First-principles data

Within TM, As substituting for Se in Ga2SeTe2 in Cc (1 in 6) is found to have a net spin magnetisation per cell of 1 μ_B and a highest spin magnetic moment among all atomic sites of 0.349 μ_B.
Within HSE06, the Fe_Cr defect in KCr4O8 in #87 (Fe doping level: 25%) (remark: doubtful: the run may have ended in a false, metastable or unconverged electronic or spin state) is found to have a net spin magnetisation per cell of 9 μ_B and a highest spin magnetic moment among all atomic sites of 2.419 μ_B.
Within r2SCAN, N substituting for O (site 1 of 8) in MgAl10O16 in R3m (1 in 16) is found to have a net spin magnetisation per cell of 0.998 μ_B.
Sc substituting for Fe in rhombohedral BiFeO3 in R3c (1 in 8) was studied in PBEsol, where its net spin magnetisation per cell equals 5 μ_B and its highest spin magnetic moment among all atomic sites equals 3.619 μ_B.
Within rev-vdW-DF2, the Va_As (q = 0) defect (site 2 of 2) in ordered AlAs0.5Sb0.5 in #156 (supercell of 32 atoms) (remark: doubtful: the moment doesn't fit the electron count, so bands are partly filled on this k-mesh) is found to have a net spin magnetisation per cell of 0.799 μ_B and a highest spin magnetic moment among all atomic sites of 0.042 μ_B.
The Va_Sr (q = 0) defect (site 2 of 3) in Sr3Mn2FeO9 in #156 (supercell of 45 atoms) was studied in HISS, where its net spin magnetisation per cell equals 10 μ_B and its highest spin magnetic moment among all atomic sites equals 3.259 μ_B.
The Va_O (q = 0) defect (site 4 of 4) in Ba2SrCr2O8 in #160 (supercell of 26 atoms) was studied in HISS, where its net spin magnetisation per cell equals 6 μ_B and its highest spin magnetic moment among all atomic sites equals 2.250 μ_B.
The In_Zn defect (next to 2 S and 2 Se) in ordered Cd0.4Zn0.6S0.4Se0.6 in #44 (1/9 substitution) was studied in r2SCAN (remark: doubtful: the moment doesn't fit the electron count, so bands are partly filled on this k-mesh), where its net spin magnetisation per cell equals 0.875 μ_B and its highest spin magnetic moment among all atomic sites equals 0.212 μ_B.
Within PBEsol, Cd substituting for Li in K5LiSb2 in R-3m (1 in 4) (remark: doubtful) is found to have a net spin magnetisation per cell of 0.250 μ_B and a highest spin magnetic moment among all atomic sites of 0.014 μ_B.
V substituting for Ti in a sheet of Hf2TiSe6 (1 in 4) was studied in r2SCAN+D3(BJ) (remark: doubtful: the moment doesn't fit the electron count, so bands are partly filled on this k-mesh), where its net spin magnetisation per cell equals 1.339 μ_B and its highest spin magnetic moment among all atomic sites equals 1.524 μ_B.
Within B3LYP, Mn substituting for Sn in chalcopyrite ZnSnAs2 in I-42d (1 in 10) is found to have a net spin magnetisation per cell of 3 μ_B and a highest spin magnetic moment among all atomic sites of 3.651 μ_B.
The Va_W (q = 0) defect in WCr2PtN in #123 (supercell of 40 atoms) was studied in HSE06, where its net spin magnetisation per cell equals 1.232 μ_B and its highest spin magnetic moment among all atomic sites equals 2.778 μ_B.
Within BEEF-vdW, Hf substituting for Ni in ilmenite NiTiO3 in R-3 (1 in 8) (remark: not the ground state) is found to have a net spin magnetisation per cell of 12 μ_B and a highest spin magnetic moment among all atomic sites of 1.446 μ_B.
The Lu_Pb defect in beta-lead dioxide in #136 (Lu doping level: 25%) was studied in LDA (remark: doubtful: the moment doesn't fit the electron count, so bands are partly filled on this k-mesh), where its net spin magnetisation per cell equals 0.718 μ_B and its highest spin magnetic moment among all atomic sites equals 0.127 μ_B.
The Co_Cu defect in Sr2CuO2At in #166 (1/4 substitution) was studied in r2SCAN+rVV10, where its net spin magnetisation per cell equals 2 μ_B and its highest spin magnetic moment among all atomic sites equals 1.795 μ_B.
The Cu_Ni defect in NbNi3Se4 in #215 (1/12 substitution) was studied in r2SCAN+rVV10, where its net spin magnetisation per cell equals 11 μ_B and its highest spin magnetic moment among all atomic sites equals 0.795 μ_B.